First-principles data

| compound | space group | system | method | average As 3d5/2 core-electron binding energy (CEBE) in the core-hole approach [eV] | largest As 3d5/2 core-level shift between any two sites [eV] |
|---|---|---|---|---|---|
| As₈Cs₆Ga₁₃Ge₁₃ | #216 | element: As | r2SCAN, with a core hole | 41.46 | 0.29 |